| compound | space group | theory | conduction-band effective mass [m0] |
|---|---|---|---|
| CsSrInBr6 | P312 | vdW-DF3-opt2 | 0.61 |
| monoclinic Cs₂TeBr₃Cl₃ | Cm, monoclinic | HSE06 | 0.59 |